{"formula": "P63mc ZnO containing 1.2×10²¹ cm⁻³ of Mn_Zn substitutional defects (2.78% of Zn sites)", "case": "periodically repeated neutral dopants, lattice constants fixed at the undoped r2SCAN values, no SOC", "xc": "DFT-r2SCAN", "remark": "not checked against measurements", "calculated mean energy of the lowest majority-spin Mn d level in the gap (above the valence band edge) [eV]": 0.10, "calculated bottom of the lowest majority-spin Mn d level in the gap (above the valence band edge) [eV]": 0.07, "calculated top of the lowest majority-spin Mn d level in the gap (above the valence band edge) [eV]": 0.15, "filling of the lowest majority-spin Mn d level in the gap [%]": 100, "share on Mn of the lowest majority-spin Mn d level in the gap [%]": 65}